GGA-PBE run on Cu4AlSi [P-6m2] finished: ΔEf = 0.0 eV per atom
GGA-PBEsol run on Pd₂Au₃In₂Si₃ [No. 10] finished: ΔEf = -0.2 eV per atom
r²SCAN run on GaAlSbAs [No. 160] finished: ΔEf = -0.4 eV per atom
rev-vdW-DF2 run on InYAl₂N₄ [No. 111] finished: ΔEf = -1.1 eV per atom
r²SCAN run on BaAgFeAs₂ [No. 22] (remark: doubtful: it includes the strain energy of another functional's geometry) finished: ΔEf = -0.6 eV per atom
GGA-PBEsol run on TaTi3Si4 [Pmmm] (remark: doubtful: it includes the strain energy of another functional's geometry) finished: ΔEf = -0.5 eV per atom
GGA-PBEsol run on In2GaAlSe6 [P-6m2] finished: ΔEf = -0.5 eV per atom
GGA-PBE run on Ta5Fe2Co3C5 [Pmmn] finished: ΔEf = -0.1 eV per atom
RPBE run on HfN (hafnium(III) nitride) [No. 194], initial structure: P63/mmc (remark: doubtful: it includes the strain energy of another functional's geometry) finished: ΔEf = -1.7 eV per atom [experiment: HfN (B1, Fm-3m): formation enthalpy = -88.2 kcal/mol, or -1.91 eV/atom (298 K)]
revPBE run on TiNb₂CN₂ [No. 164] (remark: doubtful: it includes the strain energy of another functional's geometry) finished: ΔEf = -1.0 eV per atom
r²SCAN run on SnGeTe2 [Pmn21] (remark: doubtful: it includes the strain energy of another functional's geometry) finished: ΔEf = -0.1 eV per atom
DFT-LDA run on VMo₂CrN₄ [No. 164] finished: ΔEf = -1.0 eV per atom